Calculations on electron ionization of gaseous BeS with loss of a neutral sulfur atom to leave Be⁺ + 2e⁻ with ωB97M-V//ωB97X-D3(BJ) (remark: not checked against measurements) yield a 0 K thermochemical threshold energy of 12.34 eV. With ωB97M-V//ωB97X-D3(BJ), we obtain for the gas-phase dissociative ionization e⁻ + ZnCl(NMe2) → ZnCl⁺ + NMe2 + 2 e⁻ (remark: not checked against measurements) a 0 K thermochemical threshold energy of 11.70 eV. Calculations on the gas-phase dissociative ionization e⁻ + Ir(EtCp)(CO)2 → Ir(CO)2⁺ + EtCp + 2 e⁻ with ωB97M-V//ωB97X-D3(BJ) (remark: not checked against measurements; a ground state's spin is unsure) yield a 0 K thermochemical threshold energy of 12.53 eV. Calculations on the gas-phase dissociative ionization e⁻ + Hf(vinyl)(OMe)3 → Hf(vinyl)(OMe)2⁺ + OCH3 + 2 e⁻ with r2SCAN-D4//ωB97X-D3(BJ) (remark: not checked against measurements) yield a 0 K thermochemical threshold energy of 10.78 eV.